DFT results

Formula  Symmetry  Case  Functional  Remark  Result
La4SnSe3  I4/mmm  +0.8% uniaxial strain along [100]  DFT-PBEsol  -  computed band gap Eg 0.00 eV
ZrRuCoSi2  I-4m2  -  DFT-HSE06  -  E_form -0.81 eV atom⁻¹
Sc-Au-Al compound Sc2AuAl3  Pmm2  -  MACE-MPA-0 (machine-learned potential)  -  lowest zone-center optical phonon frequency (negative if imaginary) 85.75 cm^-1
MgNOSc  P4/mmm  -2.4% uniaxial deformation along [001]  DFT-r2SCAN  -  average transverse strain 0.588 %
molybdenum diarsenide  C2/m  -  DFT-PBEsol  without LO-TO splitting  highest phonon wavenumber at q = 0 (without LO–TO splitting) 307 cm^-1
barium lead tin oxide (BaPbSnO4)  Cmcm  -  DFT-PBEsol  -  E_form -1.88 eV atom⁻¹
Pb3CdSe4  C2/m  -2.25% biaxial strain in the (010) plane  DFT-HSE06  doubtful: the k-points may have missed a band edge, or a crossing of bands  computed band gap Eg 1.20 eV
gold aluminum sulfide (AuAlS2)  R-3m  -  MACE-MPA-0+D3(BJ) (machine-learned potential)  -  single-crystal elastic constant C44 15.31 GPa; isotropic Poisson ratio (VRH) 0.345; polycrystalline P-wave velocity 4.436 km/s; isotropic aggregate VS 2.160 km/s; elastic-constant Debye temperature TD 270.5 K
GeInN2Ti4  P-6m2  -  r2SCAN+D3(BJ)-ATM  -  density of states within about 0.2 eV of the Fermi energy 0.510 states/eV per atom
Sb4Se4BrCl3  P3m1  -  GW (G0W0@r2SCAN)  -  computed minimum direct band gap 1.593 eV
gallium aluminum phosphide (GaAl5P6)  P-4m2  under 3 GPa pressure  DFT-HSE06  -  computed minimum direct band gap 2.224 eV
magnesium hafnium titanium nitride (Mg2HfTiN4)  P2/m  -  DFT-HSE06  -  computed minimum direct band gap 1.612 eV